crystal & space group & system & functional & result \\
\hline
fcc Ir & Fm-3m & +3% biaxial strain in the (001) plane & DFT (PBE) & basal-plane ρλ 3.599 10⁻¹⁶ Ω m²; ρ$_0$ × λ (∥ c) 4.093 10⁻¹⁶ Ω m² \\
B11 TiAu & P4/nmm & - & r2SCAN meta-GGA & basal-plane ρλ 11.26 10⁻¹⁶ Ω m²; ρ$_0$ × λ (∥ c) 27.10 10⁻¹⁶ Ω m² \\
TiTaMoAl & P4mm & - & r2SCAN meta-GGA & basal-plane ρλ 21.97 10⁻¹⁶ Ω m²; Hill-averaged Poisson ratio 0.294; polycrystalline longitudinal sound velocity 5.550 km/s; S-wave velocity of the polycrystalline material 2.996 km/s; Debye temperature from elastic constants 392.1 K \\
rock-salt zirconium mononitride & - & +3.6% biaxial strain in the (001) plane, other dimensions held & DFT (PBEsol) & basal-plane ρλ 7.159 10⁻¹⁶ Ω m²; ρ$_0$ × λ (∥ c) 6.634 10⁻¹⁶ Ω m²; elastic strain energy 57.69 meV per atom; average in-plane stress (σ$_{xx}$ + σ$_{yy}$)/2 (tensile > 0) 19.59 GPa \\
hexagonal close-packed zinc & - & at 15 GPa & DFT (PBEsol) & basal-plane ρλ 11.08 10⁻¹⁶ Ω m²; ρ$_0$ × λ (∥ c) 6.287 10⁻¹⁶ Ω m² \\
Ti$_2$CN & R-3m, No. 166 & - & DFT (PBEsol) & basal-plane ρλ 8.407 10⁻¹⁶ Ω m²; ρ$_0$ × λ (∥ c) 8.659 10⁻¹⁶ Ω m² \\
hcp magnesium metal & - & at 4 GPa & r2SCAN meta-GGA & basal-plane ρλ 10.79 10⁻¹⁶ Ω m²; ρ$_0$ × λ (∥ c) 9.745 10⁻¹⁶ Ω m² \\
NiAs-type IrSn & P63/mmc & - & r2SCAN meta-GGA & basal-plane ρλ 10.01 10⁻¹⁶ Ω m²; ρ$_0$ × λ (∥ c) 14.68 10⁻¹⁶ Ω m² \\
alpha-diplatinum silicide & - & -3% biaxial strain in the (001) plane & DFT (PBEsol) & basal-plane ρλ 13.14 10⁻¹⁶ Ω m²; ρ$_0$ × λ (∥ c) 6.443 10⁻¹⁶ Ω m²; elastic strain energy 33.35 meV per atom; average in-plane stress (σ$_{xx}$ + σ$_{yy}$)/2 (tensile > 0) -11.73 GPa \\
B2 MgLa & Pm-3m & +2% uniaxial strain along [001], other dimensions held & r2SCAN meta-GGA & basal-plane ρλ 16.53 10⁻¹⁶ Ω m²; ρ$_0$ × λ (∥ c) 15.42 10⁻¹⁶ Ω m²; elastic strain energy 1.682 meV per atom; uniaxial tensile stress (negative in compression) 0.894 GPa \\
Ba2N & R-3m & - & DFT (PBEsol) & basal-plane ρλ 22.21 10⁻¹⁶ Ω m²; ρ$_0$ × λ (∥ c) 82.39 10⁻¹⁶ Ω m² \\
Ti & P6/mmm & at 12 GPa & DFT (PBE) & basal-plane ρλ 11.87 10⁻¹⁶ Ω m²; ρ$_0$ × λ (∥ c) 12.87 10⁻¹⁶ Ω m² \\
AlB2-type scandium diboride & P6/mmm, No. 191 & - & r2SCAN meta-GGA & basal-plane ρλ 9.932 10⁻¹⁶ Ω m²; ρ$_0$ × λ (∥ c) 11.98 10⁻¹⁶ Ω m² \\
AlB2-type vanadium diboride & - & - & DFT-LDA & basal-plane ρλ 7.474 10⁻¹⁶ Ω m²; ρ$_0$ × λ (∥ c) 6.192 10⁻¹⁶ Ω m² \\
ε-titanium dihydride & I4/mmm, No. 139 & at 5 GPa & r2SCAN meta-GGA & basal-plane ρλ 16.43 10⁻¹⁶ Ω m²; ρ$_0$ × λ (∥ c) 14.79 10⁻¹⁶ Ω m² \\
B1 lanthanum monotelluride & - & -1.5% biaxial strain in the (111) plane & DFT (PBEsol) & basal-plane ρλ 14.19 10⁻¹⁶ Ω m²; ρ$_0$ × λ (∥ c) 13.48 10⁻¹⁶ Ω m²; elastic strain energy 1.615 meV per atom; average in-plane stress (σ$_{xx}$ + σ$_{yy}$)/2 (tensile > 0) -0.543 GPa \\
Mg$_2$LaGe$_2$ & P-3m1, No. 164 & - & r2SCAN meta-GGA & basal-plane ρλ 15.65 10⁻¹⁶ Ω m²; ρ$_0$ × λ (∥ c) 16.31 10⁻¹⁶ Ω m²; Hill-averaged Poisson ratio 0.284; polycrystalline longitudinal sound velocity 4.679 km/s; S-wave velocity of the polycrystalline material 2.570 km/s; Debye temperature from elastic constants 291.1 K \\
TiAl (titanium aluminide) & P-6m2, No. 187 & - & DFT (PBEsol) & basal-plane ρλ 6.503 10⁻¹⁶ Ω m²; ρ$_0$ × λ (∥ c) 11.57 10⁻¹⁶ Ω m² \\
WNb2 & P-3m1 & - & DFT (PBEsol) & basal-plane ρλ 6.017 10⁻¹⁶ Ω m²; ρ$_0$ × λ (∥ c) 5.610 10⁻¹⁶ Ω m² \\
4H-elemental silver & - & -4.5% biaxial strain in the (0001) plane, other dimensions held & r2SCAN meta-GGA & basal-plane ρλ 7.894 10⁻¹⁶ Ω m²; ρ$_0$ × λ (∥ c) 8.730 10⁻¹⁶ Ω m²; average in-plane stress (σ$_{xx}$ + σ$_{yy}$)/2 (tensile > 0) -15.68 GPa \\
1T-palladium ditelluride & - & - & DFT (PBEsol) & basal-plane ρλ 12.52 10⁻¹⁶ Ω m²; ρ$_0$ × λ (∥ c) 13.54 10⁻¹⁶ Ω m² \\
hexagonal close-packed yttrium & - & - & r2SCAN meta-GGA & basal-plane ρλ 16.78 10⁻¹⁶ Ω m²; ρ$_0$ × λ (∥ c) 6.383 10⁻¹⁶ Ω m² \\
B2 ZnY & Pm-3m, No. 221 & +2% biaxial strain in the (001) plane, other dimensions held & r2SCAN meta-GGA & basal-plane ρλ 11.26 10⁻¹⁶ Ω m²; ρ$_0$ × λ (∥ c) 11.64 10⁻¹⁶ Ω m²; elastic strain energy 7.945 meV per atom; average in-plane stress (σ$_{xx}$ + σ$_{yy}$)/2 (tensile > 0) 2.777 GPa \\
fcc aluminum & - & +1% uniaxial strain along [001] & r2SCAN meta-GGA & basal-plane ρλ 5.429 10⁻¹⁶ Ω m²; ρ$_0$ × λ (∥ c) 5.289 10⁻¹⁶ Ω m²; elastic strain energy 0.772 meV per atom; uniaxial tensile stress (negative in compression) 1.113 GPa \\
In & I4/mmm & at 2 GPa & DFT (PBEsol) & basal-plane ρλ 6.415 10⁻¹⁶ Ω m²; ρ$_0$ × λ (∥ c) 7.325 10⁻¹⁶ Ω m² \\
W$_2$Nb & P-3m1, No. 164 & - & r2SCAN meta-GGA & basal-plane ρλ 8.329 10⁻¹⁶ Ω m²; ρ$_0$ × λ (∥ c) 8.473 10⁻¹⁶ Ω m² \\
AlCu & P-6m2, No. 187 & - & DFT (PBEsol) & basal-plane ρλ 13.16 10⁻¹⁶ Ω m²; ρ$_0$ × λ (∥ c) 12.53 10⁻¹⁶ Ω m² \\
fcc copper & - & -1.6% biaxial strain in the (001) plane & WC & basal-plane ρλ 6.495 10⁻¹⁶ Ω m²; ρ$_0$ × λ (∥ c) 6.374 10⁻¹⁶ Ω m² \\
TaNbAg2 & P4/mmm & on the lattice of TaNbRu2 & DFT (PBEsol) & basal-plane ρλ 8.281 10⁻¹⁶ Ω m²; ρ$_0$ × λ (∥ c) 11.78 10⁻¹⁶ Ω m² \\
VAlC$_2$ & R-3m, No. 166 & on the lattice of AlNbC2 & DFT (PBEsol) & basal-plane ρλ 14.77 10⁻¹⁶ Ω m²; ρ$_0$ × λ (∥ c) 15.42 10⁻¹⁶ Ω m² \\
kotulskite (PdTe) & P63/mmc & -1.5% biaxial strain in the (0001) plane & r2SCAN meta-GGA & basal-plane ρλ 14.25 10⁻¹⁶ Ω m²; ρ$_0$ × λ (∥ c) 7.246 10⁻¹⁶ Ω m²; elastic strain energy 4.689 meV per atom; average in-plane stress (σ$_{xx}$ + σ$_{yy}$)/2 (tensile > 0) -2.281 GPa \\
CsS$_2$ & I4/mmm, No. 139 & - & r2SCAN meta-GGA & basal-plane ρλ 37.09 10⁻¹⁶ Ω m²; ρ$_0$ × λ (∥ c) 10.89 10⁻¹⁶ Ω m² \\